When TaNb3Au (Cmmm) is calculated with r²SCAN+SOC (remark: doubtful: it includes the strain energy of another functional's geometry), the mixing energy relative to Ta$_4$Au and Nb$_4$Au in the Fmmm structure is -11.39 meV atom⁻¹.
When Ta3Nb5Au2 (Amm2) is calculated with LDA (remark: doubtful: it includes the strain energy of another functional's geometry), the mixing energy relative to Ta$_4$Au and Nb$_4$Au in the Fmmm structure is -3.465 meV atom⁻¹.